DFT results

| crystal | system | theory | remark | isotropic component of the aluminum-27 hyperfine interaction [MHz] | ²⁷Al anisotropic hyperfine constant b (A∥ = a + 2b) [MHz] |
|---|---|---|---|---|---|
| wurtzite aluminum nitride | Li–Li defect pair (Li_Al–Li_Al), charge -1, spin 1/2, about C1 symmetry, nucleus: Al with 4 N at 1.85 to 1.95 Å, 1.95 Å from the atom with the most spin | hybrid DFT (HSE06) | the ground state is unsure; the isotropic part lacks core polarization | -9.01 | 1.94 |